First-principles data

At the HLE17 level, RuB (space group P-6m2) (+1.2% biaxial strain in the (11-20) plane) shows a density of states N(E) averaged over approximately EF ± 0.2 eV of 0.320 states/eV per atom and a Fermi-surface average of vF of 6.138 10⁵ m/s. At the PBEsol level, Ti3Mo2Rh (space group P4/mmm) shows a density of states N(E) averaged over approximately EF ± 0.2 eV of 0.989 states/eV per atom. At the vdW-DF-cx level, cubic Mn3Pb (space group Fm-3m) (with the lattice vectors of Mn3Ge) (remark: doubtful) shows a density of states N(E) averaged over approximately EF ± 0.2 eV of 0.762 states/eV per atom, a Fermi-surface average of vF of 1.904 10⁵ m/s, a spin polarisation near the Fermi level of 87.19 % and a largest atomic spin magnetic moment of 2.816 μB. According to HLE17, orthorhombic Cu2SnTe3 (space group Imm2) (+3% biaxial strain in (010), no Poisson relaxation) has a density of states N(E) averaged over approximately EF ± 0.2 eV of 0.132 states/eV per atom. According to r2SCAN, tetragonal Mg4ZnSn (space group P4/mmm) has a density of states N(E) averaged over approximately EF ± 0.2 eV of 0.326 states/eV per atom, a direction-averaged ωp of 5.150 eV, an ωp (basal plane) of 5.251 eV, a c-axis Drude plasma frequency of 4.943 eV, a directionally averaged resistivity–mean free path product of 16.97 10⁻¹⁶ Ω m² and an ab-plane ρ × λ of 16.19 10⁻¹⁶ Ω m². At the MS0 level, tetragonal HfPt4 (space group I4/m) shows a density of states N(E) averaged over approximately EF ± 0.2 eV of 1.026 states/eV per atom. According to HISS, tetragonal MnCo3Ga4 (space group P4/mmm) ([001] axis strained by +3%, remaining dimensions unchanged) has a density of states N(E) averaged over approximately EF ± 0.2 eV of 0.269 states/eV per atom, a spin polarisation near the Fermi level of -34.05 %, a largest atomic spin magnetic moment of 4.337 μB, a strain energy per atom of 3.621 meV/atom and an applied uniaxial stress (σ > 0 for tension) of -1.450 GPa. At the optPBE-vdW level, tetragonal ZrTa2Ru (space group P4mm) shows a density of states N(E) averaged over approximately EF ± 0.2 eV of 0.752 states/eV per atom and a Fermi-surface average of vF of 4.925 10⁵ m/s. At the r2SCAN level, ZrAu3 (space group I4/mmm) shows a density of states N(E) averaged over approximately EF ± 0.2 eV of 0.531 states/eV per atom, a Fermi-surface average of vF of 5.602 10⁵ m/s, a direction-averaged ωp of 5.278 eV, an ωp (basal plane) of 5.624 eV, a c-axis Drude plasma frequency of 4.507 eV and a directionally averaged resistivity–mean free path product of 11.72 10⁻¹⁶ Ω m². According to HSE06, rhombohedral HfInSe2 (space group R-3m) has a density of states N(E) averaged over approximately EF ± 0.2 eV of 0.361 states/eV per atom and a Fermi-surface average of vF of 6.707 10⁵ m/s. According to HSE06, Mo2Si (space group P4/nmm) (on the lattice of Ti2Si) has a density of states N(E) averaged over approximately EF ± 0.2 eV of 0.521 states/eV per atom. At the WC level, hexagonal Mo2CuC (space group P63/mmc) shows a density of states N(E) averaged over approximately EF ± 0.2 eV of 0.526 states/eV per atom.